| formula | symmetry | system | method | remark | on-site spring constant k<sub>min</sub> of iron in the most compliant direction [eV/Å²] | intermediate principal value of the onsite force-constant tensor Φ<sub>ii</sub> of the iron atom [eV/Å²] | Fe self-force constant along the stiffest principal axis [eV/Å²] |
|---|---|---|---|---|---|---|---|
| cubic indium(III) oxide | - | point defect Fe<sub>In</sub>, indium site with S<sub>6</sub> site symmetry, charge +1, 4 unpaired electrons | DFT-PBEsol | - | 8.0 | 18.1 | 22.0 |
| monoclinic hafnia | P2<sub>1</sub>/c, monoclinic | point defect Fe<sub>i</sub>, +2 charge state with 2 unpaired e⁻ | DFT-PBEsol | sensitive to a small gap between the defect's levels | 7.5 | 30.7 | 34.3 |